Crystal; Space group; Method; Remark; Result
tetragonal Bi2OSe2; P4/nmm, #129; r2SCAN + spin-orbit coupling; The undoped crystal's own electrons and holes change the coefficient by 10 μV/K or more up to 10¹⁹ per cm³ at 600 K and up to 10²⁰ at 900 K, and the second set's often at heavier doping and lower temperature too. Those values, of which some even have their sign reversed, hang on the gap, and on giving electrons and holes the same relaxation time. r2SCAN usually makes a gap too narrow. HSE06 gives these bands a gap of 0.48 eV; "undoped carriers of each sign (300 K) 1.6e+16 per cm³; undoped carriers of each sign (600 K) 1.6e+18 per cm³; undoped carriers of each sign (900 K) 9.7e+18 per cm³"
orthorhombic ordered Hg0.5Zn0.5Te; Pmn21, #31; HSE06 + spin-orbit coupling; -; "undoped carriers of each sign (600 K) 5.2e+15 per cm³; undoped carriers of each sign (900 K) 1.2e+17 per cm³"